DFT results

We ran transition-state theory on rev-vdW-DF2//r2SCAN+rVV10 on the reaction C2H3O2* + H2 → AcOH + H* at a full inhibitor layer of acetic acid (bound by AcOH + OH* → C2H3O2* + H2O; 3.4 per nm²) on amorphous WO₃ slab with a surface OH density of 4.1 per nm², modeling the native oxide on tungsten (cell footprint 1.46 nm², gas pressure set to 10 Pa) (remark: r2SCAN+rVV10 missed its lab check on layers' densities and losses; from a constrained structure, not a true saddle; one patch of a glass that a learned potential made; the reference surface relaxed to a lower form; with estimated vibrations) and found that its Arrhenius activation energy of the reaction from the adsorbed state (250 °C) is 1.07 eV, its log10 of the rate constant of the reaction from the adsorbed state in s⁻¹ (250 °C) is 1.4 and its log10 of the reaction probability per collision (250 °C) is -11.1.
We ran transition-state theory on optB88-vdW//r2SCAN+rVV10 on the reaction O-H* + ZnEt2 → O-ZnEt* + C2H6 (ZnEt2 = diethylzinc) on amorphous HfO₂ surface with an OH density of 6.7 nm⁻² (cell footprint 1.19 nm², gas pressure set to 10 Pa) (remark: r2SCAN+rVV10 missed its lab check on sticking probabilities; one patch of a glass that a learned potential made) and found that its Arrhenius activation energy of the reaction from the adsorbed state (250 °C) is 0.60 eV, its log10 of the rate constant of the reaction from the adsorbed state in s⁻¹ (250 °C) is 6.2, its log10 of the reverse rate constant in s⁻¹ (250 °C) is -3.5 and its log10 of the reaction probability per collision (250 °C) is -2.2.
When the reaction MoCl5 → MoCl4(Cl)* + Cl* (in which the surface's Si-Cl bond parts, with what it took from the surface in brackets) on β-Si3N4(0001) with 6.0 Cl and 6.0 NH per nm² (1.50 nm² cell, gas at 10 Pa) is calculated with transition-state theory on optB88-vdW//r2SCAN+rVV10 (remark: r2SCAN+rVV10 missed its lab check on sticking probabilities), the Arrhenius activation energy of the reaction from the adsorbed state (250 °C) is 1.70 eV, the log10 of the rate constant of the reaction from the adsorbed state in s⁻¹ (250 °C) is -4.6, the log10 of the reverse rate constant in s⁻¹ (250 °C) is -4.3 and the log10 of the reaction probability per collision (250 °C) is -17.5.
We ran transition-state theory on r2SCAN+rVV10 on the reaction HfCp(NMe2)3 → Hf(C5H5)(NMe2)2* + NMe2* (HfCp(NMe2)3 = (cyclopentadienyl)tris(dimethylamido)hafnium) on bare cubic TaN(100), distorted (cell footprint 1.54 nm², gas pressure set to 10 Pa) (remark: this method missed its lab check on sticking probabilities; a structure isn't fully relaxed; includes a rearrangement of the surface; the ideal slab's distortion is peculiar to this cell) and found that its Arrhenius activation energy of the reaction from the adsorbed state (250 °C) is 0.56 eV, its log10 of the prefactor of the reaction from the adsorbed state in s⁻¹ (250 °C) is 13.3 and its log10 of the rate constant of the reaction from the adsorbed state in s⁻¹ (250 °C) is 7.9.
When the reaction Ru(EtCp)2 → C14H17Ru* + H* (by C-H scission; Ru(EtCp)2 = bis(ethylcyclopentadienyl)ruthenium) at a full inhibitor layer of acetone (bound by acetone → C3H5O* + ½ H2; 4.4 per nm²) on clean (0001) facet of Ru (cell footprint 1.57 nm², gas pressure set to 10 Pa) is calculated with transition-state theory on optB88-vdW//r2SCAN+rVV10 (remark: not checked against measurements; a spectator ligand has slipped on or left its metal; an unconfirmed saddle; the inhibitors move aside, over an unknown barrier; with estimated vibrations), the Arrhenius activation energy of the reaction from the adsorbed state (250 °C) is 2.72 eV, the log10 of the rate constant of the reaction from the adsorbed state in s⁻¹ (250 °C) is -13.4, the log10 of the reverse rate constant in s⁻¹ (250 °C) is -0.2 and the log10 of the reaction probability per collision (250 °C) is -23.7.
We ran transition-state theory on optB88-vdW//r2SCAN+rVV10 on the reaction Cu(dmap)2 → C10H23CuN2O2* + H* (by C-H scission; Cu(dmap)2 = bis(1-dimethylamino-2-propoxo)copper) on clean (111) facet of Cu (cell footprint 1.48 nm², gas pressure set to 10 Pa) (remark: r2SCAN+rVV10 missed its lab check on sticking probabilities; a lower, reacted state exists; with estimated vibrations) and found that its Arrhenius activation energy of the reaction from the adsorbed state (250 °C) is 0.97 eV, its log10 of the rate constant of the reaction from the adsorbed state in s⁻¹ (250 °C) is 3.5, its log10 of the reverse rate constant in s⁻¹ (250 °C) is 7.9 and its log10 of the reaction probability per collision (250 °C) is 0.0.
We ran transition-state theory on rev-vdW-DF2//r2SCAN+rVV10 on the reaction [C10H22Si]H* + RuO4 → [C10H22Si]ORuO2(OH)* at a full inhibitor layer of (dimethylamino)dimethyl(octyl)silane (bound by SiMe2(nOct)(NMe2) + H* → SiC10H23* + C2H7N; 2.8 per nm²), less one molecule per cell, on amorphous SiO₂ surface with an OH density of 4.1 nm⁻² (cell footprint 1.45 nm², gas pressure set to 10 Pa) (remark: not checked against measurements; one patch of a glass that a learned potential made; the reference layer relaxed to a lower form; the slab has a lower form; with estimated vibrations) and found that its Arrhenius activation energy of the reaction from the adsorbed state (250 °C) is 0.85 eV, its log10 of the rate constant of the reaction from the adsorbed state in s⁻¹ (250 °C) is 4.3, its log10 of the reverse rate constant in s⁻¹ (250 °C) is 0.5 and its log10 of the reaction probability per collision (250 °C) is -9.2.
When the reaction [C6H5N]H* + Hf(NMe2)4 → [C6H5N]Hf(NMe2)3* + HNMe2 (Hf(NMe2)4 = tetrakis(dimethylamido)hafnium) at a full inhibitor layer of aniline (bound by aniline + OH* → C6H6N* + H2O; 3.3 per nm²) on hexagonal La₂O₃(0001) surface with a hydroxyl density of 10.0 OH/nm² (cell footprint 1.20 nm², gas pressure set to 10 Pa) is calculated with transition-state theory on HSE06-D3(BJ)//r2SCAN+rVV10 (remark: not checked against measurements; a higher saddle may lie on the way; an unconfirmed saddle; other bonds change too; the slab has a lower form; the surface has many forms, and lower ones may exist; the true top may be higher; with estimated vibrations), the Arrhenius activation energy of the reaction from the adsorbed state (250 °C) is 1.67 eV, the log10 of the rate constant of the reaction from the adsorbed state in s⁻¹ (250 °C) is -5.6 and the log10 of the reaction probability per collision (250 °C) is -21.5.